When a surface Ru atom (bonded to 3 H and 9 Ru, and to Hf of the adsorbate; level with the adsorbate-free surface's top heavy atom) beside reacted Hf(OEt)4 (turned into C8H21HfO4 (with H from the slab, on Ru)) on H/Ru(0001) (1 ML, fcc hollow) (θ = 0.63 nm⁻²) is calculated with r2SCAN ΔSCF on r2SCAN+rVV10 geometries (remark: its lab check passed, but had no case like this; other products may be lower), the core-level Ru 3d5/2 binding energy (from the Fermi level, calibrated to one measured line) is 279.74 eV, the core-level Ru 3d5/2 binding-energy shift (relative to the substrate's own line) is -0.26 eV, the initial-state part of the Ru 3d5/2 shift (relative to the substrate's own line) is -0.17 eV and the final-state (screening) part of the Ru 3d5/2 shift (relative to the substrate's own line) is -0.09 eV.